DFT results

According to HSE06, Si substituting for Al complexed with Y substituting for Al in 2H-aluminum nitride (charge 0, spin 1/2, about C1 symmetry, nucleus: Al with 4 N at 1.88 to 1.90 Å, 5.28 Å from the atom with the most spin) (remark: the isotropic part lacks core polarization) has a ²⁷Al isotropic hyperfine coupling constant of 25.9 MHz and a ²⁷Al dipolar hyperfine coupling b (A_∥ = a_iso + 2b) of 1.01 MHz.